DFT results

Within DFT (r2SCAN), α-CTa2 is found to have a DOS within ~0.4 eV of EF of 0.238 states/eV per atom.